Calculated properties

compound	system	method	remark	average Si nearest-neighbor distance [angstrom]	shortest bond length around Si [angstrom]	d_max(Si–NN) [angstrom]	displacement Δr of Si relative to the host lattice site [angstrom]	average bond length of the replaced host atom before doping [angstrom]
GaAlAs2 (P-4m2) with Si on 3.12% of the As sites (6.8×10²⁰ cm⁻³)	ordered alloy, periodic array of neutral dopants, at the undoped r2SCAN lattice, site symmetry mm2	r²SCAN	not checked against measurements	2.403	2.384	2.422	0.00	2.457